Sr6AgZn5 in Cmmm, no. 65
functional: r2SCAN
ratio of absorption cross-section to particle volume for a small sphere suspended in water at wavelengths of 400 to 700 nm: 38 μm²/μm³
ratio of absorption cross-section to particle volume for a small sphere suspended in water at wavelengths of 700 to 1350 nm: 7.0 μm²/μm³

V6FeRu in Cmmm
functional: r2SCAN
ratio of absorption cross-section to particle volume for a small sphere suspended in water at wavelengths of 400 to 700 nm: 9.6 μm²/μm³
ratio of absorption cross-section to particle volume for a small sphere suspended in water at wavelengths of 700 to 1350 nm: 3.2 μm²/μm³

SrMg2Ag2 in I4/mmm, no. 139
functional: r2SCAN
ratio of absorption cross-section to particle volume for a small sphere suspended in water at wavelengths of 400 to 700 nm: 37 μm²/μm³
ratio of absorption cross-section to particle volume for a small sphere suspended in water at wavelengths of 700 to 1350 nm: 2.4 μm²/μm³

Sr3Cu2Ge3 in Cmcm
functional: r2SCAN
ratio of absorption cross-section to particle volume for a small sphere suspended in water at wavelengths of 400 to 700 nm: 20 μm²/μm³
ratio of absorption cross-section to particle volume for a small sphere suspended in water at wavelengths of 700 to 1350 nm: 7.9 μm²/μm³

Rh2PtB2 in Cc, no. 9
functional: r2SCAN
ratio of absorption cross-section to particle volume for a small sphere suspended in water at wavelengths of 400 to 700 nm: 14 μm²/μm³
ratio of absorption cross-section to particle volume for a small sphere suspended in water at wavelengths of 700 to 1350 nm: 5.9 μm²/μm³

Ta4Nb3Au in Pmmm, no. 47
functional: r2SCAN
ratio of absorption cross-section to particle volume for a small sphere suspended in water at wavelengths of 400 to 700 nm: 15 μm²/μm³
ratio of absorption cross-section to particle volume for a small sphere suspended in water at wavelengths of 700 to 1350 nm: 3.6 μm²/μm³

BaSrRh2Ge2 in P4mm, no. 99
functional: r²SCAN+rVV10
ratio of absorption cross-section to particle volume for a small sphere suspended in water at wavelengths of 400 to 700 nm: 21 μm²/μm³
ratio of absorption cross-section to particle volume for a small sphere suspended in water at wavelengths of 700 to 1350 nm: 7.6 μm²/μm³

Sr2PdCuP2 in P-6m2, no. 187
functional: r2SCAN
ratio of absorption cross-section to particle volume for a small sphere suspended in water at wavelengths of 400 to 700 nm: 16 μm²/μm³
ratio of absorption cross-section to particle volume for a small sphere suspended in water at wavelengths of 700 to 1350 nm: 11 μm²/μm³